Computed values

| compound | case | theory | remark | electric field in the film perpendicular to the interfaces (positive in the polarisation direction) [MV/cm] |
|---|---|---|---|---|
| zero-bias MIM junction of FE ZrO$_{2}$(001) (Pca2_1) with Rh(111) on both sides | 8 cation planes thick, fcc Rh strained to fit the film, abrupt single-domain model, polarization counted from cubic fluorite | r2SCAN+rVV10 | not checked against measurements | 3.8 |
| shorted MIM capacitor with a wurtzite Al$_{0.67}$Sc$_{0.33}$N(0001) dielectric and Pt(111) electrodes | 8 cation planes thick, ordered alloy with zigzag chains of the rarer cation, fcc Pt strained to fit the film, single domain, with In in place of all the outermost cations at its top interface, polarized toward the top interface | LDA on r2SCAN+rVV10 geometries | not checked against measurements; a band edge is near the Fermi level in r2SCAN+rVV10, so carriers may spill into the film | 6.7 |
| zero-bias MIM junction of FE Hf$_{0.5}$Zr$_{0.5}$O$_{2}$(001) (Pca2_1) with W(110) on both sides | 8 cation planes thick, ordered alloy, bcc W strained to fit the film, abrupt single-domain model, polarization counted from cubic fluorite, with Hf in place of all the outermost cations at its top interface, polarized away from the top interface | RPBE on r2SCAN+rVV10 geometries | not checked against measurements | 3.1 |
| zero-bias MIM junction of FE Hf$_{0.5}$Zr$_{0.5}$O$_{2}$(001) (Pca2_1) with Mo(110) on both sides | 8 cation planes thick, ordered alloy, bcc Mo strained to fit the film, abrupt single-domain model, polarization counted from cubic fluorite, with Al in place of the metal of the electrode's first plane at its top interface, polarized toward the top interface | TASK on r2SCAN+rVV10 geometries | not checked against measurements | -5.9 |
| shorted FeCAP made of (001)-oriented Pca21 Hf$_{0.5}$Zr$_{0.5}$O$_{2}$ and (111)-oriented, titanium-terminated TiN electrodes | 8 cation planes thick, ordered alloy, rock-salt TiN strained to fit the film, single domain, polarization counted from cubic fluorite, with Si in place of all the outermost cations at its top interface, polarized toward the top interface | RPBE on r2SCAN+rVV10 geometries | not checked against measurements; an interface reacted | -2.2 |
| a shorted capacitor of tetragonal (P4mm) BaTiO3 (001) between Pt(001) electrodes | 17 cation planes thick, ending in TiO2, fcc Pt strained to fit the film, abrupt single-domain model, with Nb in place of all the outermost cations at its top interface, polarized toward the top interface | TASK on r2SCAN+rVV10 geometries | not checked against measurements | 1.0 |
| a shorted capacitor of polar (Pca21) Hf0.5Zr0.5O2 (111) between Ru(0001) electrodes | 6 cation planes thick, ordered alloy, hcp Ru strained to fit the film, abrupt single-domain model, polarization counted from cubic fluorite, with Sc in place of all the outermost cations and 1/2 O removed for each outermost cation at its top interface, polarized away from the top interface | TASK on r2SCAN+rVV10 geometries | not checked against measurements | -1.3 |
| ferroelectric orthorhombic (Pca2_1) Hf$_{0.5}$Zr$_{0.5}$O$_{2}$(001) sandwiched between short-circuited Si-terminated CoSi$_{2}$(001) electrodes | 8 cation planes thick, ordered alloy, fluorite-type CoSi2 strained to fit the film, abrupt single-domain model, polarization counted from cubic fluorite, with 1/2 N added for each outermost cation at its top interface, polarized away from the top interface | LDA on r2SCAN+rVV10 geometries | not checked against measurements; the electrode is strained by up to 5.1% | 1.6 |
| MFM capacitor at 0 V (ferroelectric: tetragonal P4mm PbTiO$_{3}$ (001), both electrodes: Au (001)) | 16 cation planes thick, ending in TiO2 below and PbO above, fcc Au strained to fit the film, abrupt single-domain model, polarized toward the top interface, reached by spontaneous reversal from the opposite polarity | RPBE on r2SCAN+rVV10 geometries | not checked against measurements; the electrode is strained by up to 5.7% | -2.2 |
| shorted FeCAP made of (001)-oriented Pca21 ZrO$_{2}$ and (111)-oriented, titanium-terminated TiN electrodes | 8 cation planes thick, rock-salt TiN strained to fit the film, abrupt single-domain model, polarization counted from cubic fluorite, with 1/2 O removed and 1/2 F added for each outermost cation at its top interface, polarized toward the top interface | TASK on r2SCAN+rVV10 geometries | not checked against measurements | -1.3 |
| zero-bias MIM junction of FE HfO$_{2}$(001) (Pca2_1) with W(110) on both sides | 8 cation planes thick, bcc W strained to fit the film, abrupt single-domain model, polarization counted from cubic fluorite, with 1/2 O added and 1/2 H added for each outermost cation at its top interface, polarized away from the top interface | RPBE on r2SCAN+rVV10 geometries | not checked against measurements | 1.8 |
| short-circuited Rh(111)/Hf$_{0.5}$Zr$_{0.5}$O$_{2}$(111)/Rh(111) capacitor with the film in the ferroelectric Pca2_1 phase | 6 cation planes thick, ordered alloy, fcc Rh strained to fit the film, abrupt single-domain model, polarization counted from cubic fluorite, with 1/2 O removed and 1/2 F added for each outermost cation at its top interface, polarized toward the top interface | TASK on r2SCAN+rVV10 geometries | not checked against measurements | -0.3 |
| short-circuited Nb(001)/Hf$_{0.5}$Zr$_{0.5}$O$_{2}$(001)/Nb(001) capacitor with the film in the ferroelectric Pca2_1 phase | 8 cation planes thick, ordered alloy, bcc Nb strained to fit the film, abrupt single-domain model, polarization counted from cubic fluorite | LDA on r2SCAN+rVV10 geometries | not checked against measurements | -1.5 |
| shorted parallel-plate capacitor made of (0001)-oriented WZ Ga$_{0.67}$Sc$_{0.33}$N and (111)-oriented, hafnium-terminated HfN electrodes | 8 cation planes thick, ordered alloy with zigzag chains of the rarer cation, rock-salt HfN strained to fit the film, single domain | LDA on r2SCAN+rVV10 geometries | not checked against measurements; an interface reacted; sensitive to the k-mesh | -1.4 |